{"formula": "clean CoSi2(111) with the surface stacking sequence Si/Co/Si", "case": "surface Co atom (bonded to 7 Si, and to Si of the adsorbate; 0.4 Å below the adsorbate-free surface's top heavy atom) beside reacted SiF4 (split into F3Si (on Co) and F (on Si)), coverage 0.91 per nm²", "xc": "r2SCAN ΔSCF on r2SCAN+rVV10 geometries", "remark": "its lab check passed, but had no case like this; its calibration, in a metal, may not carry over; other products may be lower", "binding energy Eb of the cobalt 2p3/2 level with respect to the Fermi energy after calibration to one experimental line [eV]": 778.68}
{"formula": "clean Co(0001) surface", "case": "surface Co atom (bonded to 9 Co, and to 3 C of the adsorbate; 0.3 Å above the adsorbate-free surface's top heavy atom) beside intact adsorbed hexafluorobutadiene, coverage 1.19 per nm²", "xc": "PBEsol ΔSCF on r2SCAN+rVV10 geometries", "remark": "its lab check passed, but had no case like this; its calibration, in a metal, may not carry over; about the mean of a spin-split line", "binding energy Eb of the cobalt 2p3/2 level with respect to the Fermi energy after calibration to one experimental line [eV]": 778.47}
{"formula": "clean Rh(111) surface", "case": "Co atom (in C10H10Co2O4; bonded to 4 C and H, and to 2 Rh of the surface) of reacted dicobalt hexacarbonyl tert-butylacetylene (split into C10H10Co2O4 (on Rh) and 2 × CO (on Rh)), coverage 1.01 per nm²", "xc": "RPBE ΔSCF on r2SCAN+rVV10 geometries", "remark": "its lab check passed, but had no case like this; its calibration, in a metal, may not carry over; other products may be lower; less sure for a transition metal in a compound", "binding energy Eb of the cobalt 2p3/2 level with respect to the Fermi energy after calibration to one experimental line [eV]": 778.93}